With DFT (r2SCAN), we obtain for Fe on Os's site at the I2 stacking fault on (0001) in Os (P63/mmc) a Bader charge on Fe at the site closest to the fault plane of 0.62 e, a nearest-neighbour distance of Fe at the site closest to the fault plane of 2.678 angstrom, a QTAIM charge of Fe at a site remote from the fault of 0.58 e, a nearest-neighbor distance of Fe far from the fault of 2.665 angstrom and a relaxation volume at a bulk-like site far from the fault plane of -1.8 Å3.